According to PET-OMat-S (machine-learned potential), FeCoC (P2/m) (1 + 1 superlattice) has a G<sub>VRH</sub> of 97.02 GPa, a modulus of elasticity (Hill average) of 255.3 GPa, a maximum zone-centre vibrational frequency of the computational cell of 683.0 cm-1, a Voigt-Reuss-Hill Poisson ratio ν<sub>VRH</sub> of 0.316, a longitudinal sound velocity v<sub>l</sub> (polycrystalline) of 6.915 km/s and a transverse acoustic velocity v<sub>T</sub> in polycrystalline form of 3.587 km/s.

At the HSE12s level, 1T-NbS<sub>2</sub> (No. 164) shows an average DOS within approximately ±0.4 eV of the Fermi level of 0.461 states/eV per atom.

At the PBEsol level, orthorhombic MgCdZnHgSe<sub>4</sub> (No. 25) (1 + 1 superlattice) shows a harmonic mean of the directional hole effective masses of 0.178 m0.

At the optPBE-vdW level, tetragonal Nb<sub>2</sub>Co (No. 140) shows an average DOS within approximately ±0.4 eV of the Fermi level of 1.024 states/eV per atom.

According to HSE12, orthorhombic TaMoIrRh (No. 47) has a V/N of 14.9 Å3/atom.

According to vdW-DF-C09, monoclinic MgCoPtSi<sub>2</sub> (No. 12) (1 + 1 superlattice) has an average DOS within approximately ±0.4 eV of the Fermi level of 0.500 states/eV per atom.

At the PET-OMAD-S (machine-learned potential) level, trigonal MgYCuAsP (No. 156) (2 + 2 superlattice) shows a G<sub>VRH</sub> of 41.57 GPa, a modulus of elasticity (Hill average) of 105.7 GPa, a single-crystal elastic constant C11 of 149.1 GPa, a single-crystal elastic constant C12 of 49.31 GPa, a single-crystal elastic constant C13 of 48.17 GPa and a single-crystal elastic constant C33 of 109.4 GPa.

At the MACE-MPA-0 (machine-learned potential) level, FeCo2Pt2Pd3 (P4/nmm) (2 + 2 superlattice) shows a V/N of 14.1 Å3/atom.